Computed values

| Compound | Symmetry | Method | Mean distance between the titanium site and the 3 closest atoms [angstrom] |
|---|---|---|---|
| TiVC | P2₁/m | r²SCAN | 2.111 |